compound & symmetry & theory & result \\
\hline
MgMnVS$_4$ & Imm2 & r²SCAN & elastic constant (C11) 127 GPa; elastic constant (C12) 41.4 GPa; elastic constant (C13) 65.4 GPa; elastic constant (C22) 128 GPa; elastic constant (C23) 72.7 GPa; elastic constant (C33) 93.5 GPa \\
TiAlSi & Cmcm & r²SCAN & elastic constant (C44) 79.3 GPa; elastic constant (C55) 147 GPa; elastic constant (C66) 119 GPa \\